DFT results

## CdMgSSe (space group R3m, rhombohedral)
HSE06@PBE results
calculated E_gap: 1.56 eV

## TaMoS4, sheet
r²SCAN+rVV10 results
calculated E_gap: 0.00 eV

## Al2NP (space group P3m1, trigonal)
hybrid DFT (HSE06) results
calculated E_gap: 0.20 eV

## osmium tetraoxide (OsO4) (space group C2/c, monoclinic)
rev-vdW-DF2 results
calculated E_gap: 3.08 eV

## Hg2STe2Zn (space group P3m1, trigonal), in the CdHg2STe2 lattice
r²SCANh results
remark: doubtful: the run may have ended in a false, metastable or unconverged electronic or spin state
calculated E_gap: 0.24 eV

## Al2GaNP2 (space group P3m1, trigonal)
DFT (r2SCAN) results
calculated E_gap: 0.00 eV

## MnAl2TiO6 (space group R3)
DFT (PBE) results
calculated E_gap: 0.95 eV

## zinc blende gallium monophosphide, in the AlP lattice
PBE0 results
calculated E_gap: 3.02 eV
experiment: unstrained GaP (zinc-blende, F-43m): band gap 2.3 eV (indirect)

## ordered Cd0.25Mg0.75O (space group Cm, monoclinic)
DFT (PBEsol) results
calculated E_gap: 1.95 eV

## CoGe4Ni (space group R-3m, rhombohedral), +1% axial strain in the [0001] direction
PW91 results
calculated E_gap: 0.00 eV

## rutile SnO2 (space group P42/mnm)
hybrid DFT (HSE06) results
calculated E_gap: 2.75 eV
experiment: band gap 3.6 eV (tetragonal)

## Ga2In2SSe3 (space group P3m1, trigonal)
HSE06@PBE results
calculated E_gap: 1.32 eV

## WTe2, sheet, -1.5% biaxial strain in its plane
DFT (PBE) results
calculated E_gap: 0.00 eV

## O2PbSTi (space group Pmm2, orthorhombic)
LAK results
remark: doubtful: it relaxed to a cell whose proportions differ from the given one's by over 8%
calculated E_gap: 2.07 eV

## digallium trisulfide (Ga2S3) (space group Imm2, orthorhombic)
GW (G0W0 from PBE) results
calculated E_gap: 2.88 eV
experiment: Ga2S3 (Cc): band gap 2.8 eV

## IrNi2GeSi2 (space group Pm)
AM05 results
calculated E_gap: 0.00 eV